DFT results

CdZnSe2 (P6_3mc, #186) by GGA-PBEsol => mean atomic volume 25.2 Å3/atom